Calculated properties

SrAg3Ga (I4mm), (1 0 0) face, 9.4 Å thick film | LDA (remark: doubtful) | D(E) averaged from about 0.2 eV below to about 0.2 eV above EF: 0.392 states/eV per atom
Ca3ZnAl3Ge2 (P-62m) | optB88-vdW | D(E) averaged from about 0.2 eV below to about 0.2 eV above EF: 0.339 states/eV per atom
Sc5Ru4Au (P4/mmm), (101) surface, 9.4 Å film | r²SCAN | D(E) averaged from about 0.2 eV below to about 0.2 eV above EF: 0.714 states/eV per atom
Zr2MoRh (Fm-3m) | r2SCAN+rVV10 | D(E) averaged from about 0.2 eV below to about 0.2 eV above EF: 0.761 states/eV per atom | mean Fermi velocity ⟨vF⟩: 4.111 10⁵ m/s
Ag3Zn3In (P6_3/m), (0001) face, 4.6 Å thick film | GGA-PBEsol (remark: doubtful) | D(E) averaged from about 0.2 eV below to about 0.2 eV above EF: 0.530 states/eV per atom
Hf3Ti2In (Cmmm), (0 1 0) face, 6.6 Å thick film | SOGGA | D(E) averaged from about 0.2 eV below to about 0.2 eV above EF: 2.092 states/eV per atom
RhCu2Al3 (P4/mmm), (1 1 0) face, 10.7 Å thick film | HSE | D(E) averaged from about 0.2 eV below to about 0.2 eV above EF: 0.255 states/eV per atom
Pt10GeSi4 (C2/m), (100) surface, 10.2 Å film | MS1 | D(E) averaged from about 0.2 eV below to about 0.2 eV above EF: 0.350 states/eV per atom
SrCaPtAu, (110) film, about 8 Å thick | HSE (remark: doubtful) | D(E) averaged from about 0.2 eV below to about 0.2 eV above EF: 0.251 states/eV per atom
V5Mo4Rh (P4/mmm) | r2SCAN+SOC | D(E) averaged from about 0.2 eV below to about 0.2 eV above EF: 0.730 states/eV per atom
PtAg (Pmmn), (0 1 0) face, 4.7 Å thick film | r²SCAN | D(E) averaged from about 0.2 eV below to about 0.2 eV above EF: 0.622 states/eV per atom
Y2ScAu (Imm2) | v2-sregTM | D(E) averaged from about 0.2 eV below to about 0.2 eV above EF: 0.995 states/eV per atom | mean Fermi velocity ⟨vF⟩: 2.645 10⁵ m/s
BaIrGe (P4/nmm), (1 0 0) face, 4.2 Å thick film | r2SCAN+SOC (remark: doubtful) | D(E) averaged from about 0.2 eV below to about 0.2 eV above EF: 0.920 states/eV per atom
SnAsTe3 (R3m), sheet, 1 layer | r2SCAN+rVV10+SOC | D(E) averaged from about 0.2 eV below to about 0.2 eV above EF: 0.472 states/eV per atom
V4Fe5Ga (P4/mmm), (1 1 0) face, 4.0 Å thick film | GGA-PBEsol (remark: doubtful) | D(E) averaged from about 0.2 eV below to about 0.2 eV above EF: 1.059 states/eV per atom | degree of spin polarisation around EF: -32.00 % | largest on-site spin moment: 1.203 μB
Rh5Pd (P4/mmm), (1 1 0) face, 3.8 Å thick film | r²SCAN | D(E) averaged from about 0.2 eV below to about 0.2 eV above EF: 2.187 states/eV per atom
FeCoPd2 (I4/mmm), (1 0 0) face, 7.5 Å thick film | HSE (remark: doubtful: the cells may be in different spin or electronic states, so their differences needn't come from the stated change) | D(E) averaged from about 0.2 eV below to about 0.2 eV above EF: 0.258 states/eV per atom | degree of spin polarisation around EF: -28.63 %
Nb3Ru (Cmcm), (0 1 0) face, 9.0 Å thick film | mBEEF | D(E) averaged from about 0.2 eV below to about 0.2 eV above EF: 1.014 states/eV per atom
TiNi6Ge6 (P6/mmm), (10-11) face, 3.8 Å thick film | r²SCAN | D(E) averaged from about 0.2 eV below to about 0.2 eV above EF: 0.791 states/eV per atom | degree of spin polarisation around EF: -5.15 % | largest on-site spin moment: 0.107 μB
NaCl-type plutonium monobismuthide, (1 1 0) face, 13.4 Å thick film | GGA-PBEsol (remark: not the ground state) | D(E) averaged from about 0.2 eV below to about 0.2 eV above EF: 5.290 states/eV per atom | degree of spin polarisation around EF: 93.76 % | largest on-site spin moment: 5.149 μB
Sc4SiTe3 (I4/mmm), (100) surface, 8.5 Å film | r²SCAN | D(E) averaged from about 0.2 eV below to about 0.2 eV above EF: 0.491 states/eV per atom
TaGa2Al, (100) film, about 11 Å thick ({110} on the underlying tetragonal axes), with Sn for the outermost Al | HISS | D(E) averaged from about 0.2 eV below to about 0.2 eV above EF: 0.289 states/eV per atom
V4W5 (C2/m), (0 1 0) face, 8.6 Å thick film | GGA-PBEsol | D(E) averaged from about 0.2 eV below to about 0.2 eV above EF: 0.911 states/eV per atom
Pd4Au2Cu5 (C2/m), (1 0 0) face, 6.4 Å thick film | r²SCAN (remark: doubtful) | D(E) averaged from about 0.2 eV below to about 0.2 eV above EF: 0.446 states/eV per atom